First-principles data

When a (211) slab of Pd$_5$Fe$_4$ [I4/mmm, No. 139] is calculated with r2SCAN meta-GGA, the surface energy is 1.82 J/m².